DFT results

[HSE06] tetragonal AlGa2In2N5 (I-4m2) (remark: doubtful: it includes the strain energy of another functional's geometry): enthalpy of formation = -0.43 eV atom⁻¹
[r2SCAN] cubic InCu4Sc (F-43m): enthalpy of formation = -0.30 eV atom⁻¹
[r2SCAN] Mg3Cd2ZnSe6 (P3m1): enthalpy of formation = -1.12 eV atom⁻¹
[HSE06] Mo3Au2 (I4/mmm): enthalpy of formation = 0.24 eV atom⁻¹
[AM05] monoclinic NaPS2 (C2/c) (remark: doubtful: it includes the strain energy of another functional's geometry): enthalpy of formation = -0.53 eV atom⁻¹
[LAK] InGa3P2Sb2 (R3m) (remark: doubtful: it includes the strain energy of another functional's geometry): enthalpy of formation = -0.27 eV atom⁻¹
[vdW-DF-cx] hexagonal Zn3CuY3Si2 (P-62m) (remark: doubtful: it includes the strain energy of another functional's geometry): enthalpy of formation = -0.63 eV atom⁻¹
[PBEsol] Th4N4Cl3F (Cm): enthalpy of formation = -2.34 eV atom⁻¹
[vdW-DF-C09] orthorhombic V5TaSe4 (Cmmm) (remark: doubtful: it includes the strain energy of another functional's geometry): enthalpy of formation = -0.51 eV atom⁻¹
[PBEsol] tetragonal Zn2AuYGe (I4mm): enthalpy of formation = -0.57 eV atom⁻¹
[SevenNet-l3i5 (machine-learned potential)] trigonal YLaCN2O2 (P3m1): enthalpy of formation = -2.18 eV atom⁻¹
[LDA] orthorhombic GaAg2YSi (Cmcm) (remark: doubtful: it includes the strain energy of another functional's geometry): enthalpy of formation = -0.45 eV atom⁻¹
[HSE06] orthorhombic Al4CuNbTi2 (Pmmm) (remark: doubtful: it includes the strain energy of another functional's geometry): enthalpy of formation = -0.43 eV atom⁻¹
[PBEsol] orthorhombic Hg3MgS3Te (Pmn2_1): enthalpy of formation = -0.44 eV atom⁻¹
[PET-OMat-S (machine-learned potential)] Y2Se3 (C2/m): enthalpy of formation = -1.91 eV atom⁻¹
[rev-vdW-DF2] rhombohedral Au2W3Ti3 (R32) (remark: doubtful: it includes the strain energy of another functional's geometry): enthalpy of formation = -0.10 eV atom⁻¹
[AM05] Mg4LaCd (P4/mmm): enthalpy of formation = -0.08 eV atom⁻¹
[r2SCAN] CoNi2Al (R-3m): enthalpy of formation = -0.11 eV atom⁻¹
[r2SCAN] trigonal Cu2LuBaGe2 (P-3m1): enthalpy of formation = -0.60 eV atom⁻¹
[r2SCAN] trigonal W3Nb2TaC3 (P3m1): enthalpy of formation = -0.36 eV atom⁻¹
[PBEsol] orthorhombic Ga2InIr3Fe3Ti3 (Imm2): enthalpy of formation = -0.56 eV atom⁻¹
[RPA@r2SCAN] rhombohedral CdCaO2 (R-3m): enthalpy of formation = -2.27 eV atom⁻¹
[r2SCAN+SOC] rhombohedral Al3WTa2 (R-3m): enthalpy of formation = -0.23 eV atom⁻¹
[r2SCAN] CuSnPTe (R3m): enthalpy of formation = -0.12 eV atom⁻¹
[rVV10] orthorhombic Ga2S3 (gallium(III) sulfide) (Cmc2_1): enthalpy of formation = -0.71 eV atom⁻¹ [experimental value: Ga2S3 (Cc): formation enthalpy = -122.8 kcal/mol (298 K)]
[PBEsol] rhombohedral Li2SiTeO6 (R3): enthalpy of formation = -1.97 eV atom⁻¹
[rSCAN] K2BeGeTe4 (I-4): enthalpy of formation = -0.66 eV atom⁻¹
[PET-OMAD-S (machine-learned potential)] cubic SnIn7Au4 (P-43m): enthalpy of formation = -0.23 eV atom⁻¹
[r2SCAN+D3(BJ)] cotunnite HfO2 (Pnma) (remark: doubtful: it includes the strain energy of another functional's geometry): enthalpy of formation = -3.74 eV atom⁻¹ [experimental value: HfO2 (phase not stated): formation enthalpy = -1145.5 kJ/mol, or -3.9574 eV/atom]
[r2SCAN] monoclinic Au3SiF7 (Cm) (remark: doubtful: it includes the strain energy of another functional's geometry): enthalpy of formation = -1.79 eV atom⁻¹
[r2SCAN+SOC] Sc2YN3 (Cmcm) (remark: doubtful: it includes the strain energy of another functional's geometry): enthalpy of formation = -2.05 eV atom⁻¹
[HSE06] orthorhombic Cr3W2Si (Amm2): enthalpy of formation = 0.44 eV atom⁻¹